Task: estimate the r2SCAN result for Ag2InGaSe4 (I-4).
Answer: modulus of rigidity 15 GPa and tensile modulus 42 GPa

Q: What does r2SCAN+rVV10 with HSE06 band edges give for rhombohedral NaScO2(0001) contacted by delafossite PtCoO2(01-12) (remark: this method failed a lab check: a barrier's change between two metals on one substrate)?
A: The Schottky barrier to the conduction band is 4.99 eV and the Schottky barrier to the valence band is 0.799 eV.

Q: What does r2SCAN+rVV10 with HSE06 band edges give for cubic La2Hf2O7(110) contacted by fcc Cu(110) (remark: this method failed a lab check: a barrier's change between two metals on one substrate)?
A: The Schottky barrier to the conduction band is 2.18 eV and the Schottky barrier to the valence band is 3.72 eV.

Task: estimate the r2SCAN+rVV10 result for I-42m Cu2ZnGeS4(001) on Ia-3 Mg3P2(100).
Answer: work of separation 0.745 J/m², shortest interatomic distance across the interface 2.21 Å and interface dipole 0.138 eV

Q: What does r2SCAN+rVV10 give for a bcc Nb(100)/trirutile MgTa2O6(100) junction?
A: The shortest interatomic distance across the interface is 2.05 Å and the interface dipole is -1.55 eV.

Q: What does r2SCAN+rVV10 give for NiAl(110)/AlF3(01−12)?
A: The vertical distance across the interface is 2.04 Å.

Task: estimate the r2SCAN+rVV10 result for a cubic C(100)/pyroxene-type BiGaO3(100) junction.
Answer: work of separation 2.31 J/m², shortest interatomic distance across the interface 1.41 Å and interface dipole 2.23 eV

Q: What does r2SCAN+rVV10 with HSE06 band edges give for R-3c Cr2O3(01-12) on P63mc ZnO(10-10)?
A: The valence band step from ZnO to Cr2O3 is -0.144 eV and the conduction band step from ZnO to Cr2O3 is 1.88 eV.

Task: estimate the r2SCAN+rVV10 with HSE06 band edges result for P21/c GeS2(001) on Pnma BaH2(001).
Answer: valence band step from BaH2 to GeS2 -1.51 eV and conduction band step from BaH2 to GeS2 -1.94 eV

Task: estimate the r2SCAN+rVV10 result for a cubic InP(110)/monoclinic As2Se3(010) junction.
Answer: work of separation 0.404 J/m², shortest interatomic distance across the interface 2.96 Å and interface dipole 0.289 eV

Task: estimate the r2SCAN+rVV10 result for P4mm BaTiO3(110) on Fd-3m Ge(110), fit 3.
Answer: work of separation 1.09 J/m², shortest interatomic distance across the interface 1.86 Å and interface dipole -1.25 eV

Task: estimate the r2SCAN+rVV10 result for Fm-3m HfN(100) on I-4 BAsO4(100).
Answer: shortest interatomic distance across the interface 1.95 Å and interface dipole -4.52 eV

Task: estimate the r2SCAN+rVV10 result for a tetragonal SnF4(001)/cubic GaAs(100) junction.
Answer: shortest interatomic distance across the interface 1.91 Å and interface dipole 1.72 eV

Q: What does r2SCAN+rVV10 with HSE06 band edges give for tetragonal CuAlS2(101)/tetragonal MgF2(110)?
A: The valence band step from MgF2 to CuAlS2 is 5.60 eV and the conduction band step from MgF2 to CuAlS2 is -0.897 eV.

Q: What does a dielectric-dependent hybrid+SOC give for β-(Al0.25Ga0.75)2O3/β-(Al0.75In0.25)2O3 on a (−201) β-Ga2O3 substrate?
A: The conduction band step from β-(Al0.25Ga0.75)2O3 to β-(Al0.75In0.25)2O3 is 0.632 eV, the calculated band gap Eg of β-(Al0.25Ga0.75)2O3 is 5.41 eV and the calculated band gap Eg of β-(Al0.75In0.25)2O3 is 6.11 eV.

Task: estimate the r2SCAN+rVV10 result for a fcc Rh(111)/monoclinic Pt6Si5(001) junction.
Answer: work of separation 4.75 J/m², shortest interatomic distance across the interface 2.26 Å and work function difference (Rh minus Pt6Si5) 0.0836 eV

Q: What does r2SCAN give for Cu2CaO2 (I4_1/amd, No. 141)?
A: The in-plane strain for the best match to the Si(001) substrate without symmetry breaking is 3.8 %, the area of the smallest cell lattice-matched to silicon (001) to within 2% is 133 Å², the ε_misfit for the best simple lattice match to Si(001) without symmetry breaking is 3.8 % and the epitaxial strain on Si(001) (best simple match) is 3.8 %.

Task: estimate the r2SCAN+rVV10 result for a trigonal Nd2O2S(01-11)/tetragonal AlGaAs2(100) [zincblende (110)] junction.
Answer: work of separation 0.945 J/m², shortest interatomic distance across the interface 1.77 Å and interface dipole -0.815 eV

Task: estimate the r2SCAN+rVV10 result for an α-Al(100)/hexagonal SrAgP(10-12) junction.
Answer: shortest interatomic distance across the interface 2.44 Å and interface dipole 1.12 eV

Task: estimate the r2SCAN result for the InP(001)–TiGe2 interface.
Answer: interfacial energy γ 0.814 J/m²

Q: What does r2SCAN+rVV10 give for a monoclinic LaNbO4(22-1)/tetragonal SrMoO4(112) junction?
A: The work of separation is 1.86 J/m², the shortest interatomic distance across the interface is 2.51 Å and the interface dipole is 0.193 eV.

Task: estimate the r2SCAN+rVV10 result for bilayer MgAl2Te4.
Answer: normal traction–separation stiffness 31.5 GPa/nm, shear stiffness 8.48 GPa/nm and vertical gap between the layers' outermost atomic centres 3.58 Å

Q: What does r2SCAN+rVV10 with HSE06 band edges give for TiO2(100) [P4_2/mnm]/chalcopyrite-type CuPN2(101)?
A: The valence band step from CuPN2 to TiO2 is -0.713 eV and the conduction band step from CuPN2 to TiO2 is -0.627 eV.

Task: estimate the r2SCAN result for a TlZr gate on HfSiO4 (remark: a learned potential made the glass; this method failed a lab check: effective work function on HfO₂).
Answer: effective metal work function 4.00 eV

Q: What does r2SCAN+rVV10 give for Immm Rb2PtS2(011) on P21/m ZrS3(001)?
A: The work of separation is 0.393 J/m², the shortest interatomic distance across the interface is 3.28 Å and the interface dipole is -2.06 eV.

Task: estimate the r2SCAN result for ZrTl2O3 (P2_1/m, No. 11) (remark: the crystal is unstable).
Answer: energy liberated by reaction with solid Al 5.86 eV per Al atom

Q: What does r2SCAN+rVV10 give for a rhombohedral KErTe2(10-14)/hexagonal BN(0001) junction?
A: The work of separation is 0.275 J/m², the shortest interatomic distance across the interface is 3.50 Å and the interface dipole is 0.365 eV.

Task: estimate the r2SCAN+rVV10 result for P6/mmm LaZn5(0001) on R-3 CaSnO3(0001) (remark: this method failed a lab check: work of separation).
Answer: work of separation 1.15 J/m²

Q: What does r2SCAN+rVV10 give for a rhombohedral Sr3P2O8(0001)/cubic Si(100) junction?
A: The work of separation is 0.591 J/m², the shortest interatomic distance across the interface is 1.75 Å and the interface dipole is -3.04 eV.

Q: What does r2SCAN+rVV10 give for a TaN(10-10) [P-6m2]/cubic TiNiSn(100) junction?
A: The shortest interatomic distance across the interface is 1.98 Å and the interface dipole is 1.13 eV.

Q: What does r2SCAN+rVV10 with HSE06 band edges give for MoSeS/ZrS2 bilayer?
A: The conduction band step from ZrS2 to MoSeS is 0.635 eV.

Q: What does r2SCAN+rVV10 with HSE06 band edges give for P41212 Ti5Si4(100) on Fm-3m K2PtCl6(111) (remark: this method failed a lab check: a barrier's change between two metals on one substrate)?
A: The Schottky barrier to the conduction band is 0.162 eV and the Schottky barrier to the valence band is 2.76 eV.